First-principles data

## rhombohedral MnCo2Al4 (R-3m, rhombohedral)
DFT (r2SCAN) results
density ρ: 5.05 g/cm³
energy above the lowest-energy combination of other phases: 22 meV atom⁻¹
atomisation energy per atom: 4.27 eV per atom
density of states at the Fermi energy: 0.33 per eV per atom

## triclinic Cu2InAlSe3S (P1, triclinic)
an optimally tuned hybrid (PBE-based, with a spin-orbit correction) results
min. direct gap minus Eg (optimally tuned hybrid DFT): 0.00 eV

## Be2GeSiAs4 (I-4)
DFT (r2SCAN) results
total magnetic moment per atom: 0.0 Bohr magnetons per atom

## orthorhombic Sc3P2Te (Immm, orthorhombic)
DFT (r2SCAN) results
width of the photon-energy interval showing hyperbolic behaviour: 0.00 eV
CIELAB chroma: 5
lightness L*: 65
a* value: 0.00
CIELAB b*: -5
lowest plasma energy ħω_p over all polarisations: 3.30 eV

## rhombohedral CoSc7Cl12 (R-3, rhombohedral)
r2SCAN+rVV10 results
density ρ: 2.92 g/cm³
energy above the lowest-energy combination of other phases: -44 meV atom⁻¹
atomisation energy per atom: 4.65 eV per atom

## orthorhombic BaCuSn2 (Cmcm, orthorhombic)
DFT-LDA results
density ρ: 7.15 g/cm³
energy above the lowest-energy combination of other phases: -5 meV atom⁻¹
density of states at the Fermi energy: 0.45 per eV per atom

## tetragonal Mo5Ge3 (I4/mcm, tetragonal)
DFT (r2SCAN) results
formation enthalpy: -0.1 eV per atom

## monoclinic Mg2Pb2AsP3 (C2, monoclinic)
r2SCAN+rVV10 results
maximum directional lattice thermal conductivity at 300 K from the Boltzmann transport equation with r2SCAN: 9.19 W/(m K)